First-principles data

PBE gives YPt2Ga (space group Pnma) an energy of formation of -1.0 eV per atom.
r2SCAN gives MnScH8 (space group P-4) (spin-paired calculation) an energy of formation of 0.1 eV per atom.
r2SCAN+rVV10 predicts that GaLiI4 (space group P21/c) has an energy of formation of -0.8 eV per atom.
HSE06+D3 gives CuTlCs2F6 (space group Fm-3m) an energy of formation of -2.2 eV per atom.
r2SCAN+D4 gives N2H8S2O5 (space group P1) (spin-paired calculation) an energy of formation of -0.8 eV per atom. Experiment gives N2H8S2O5 (phase not stated) a formation enthalpy of -302.1 kcal/mol.
PBE gives palmierite-type V2Sr3O8 an energy of formation of -2.9 eV per atom.
PBE predicts that PtPuLi (space group P63/mmc) has an energy of formation of -0.5 eV per atom.
r2SCAN predicts that Cr2InKO8 (space group R-3) has an energy of formation of -1.9 eV per atom.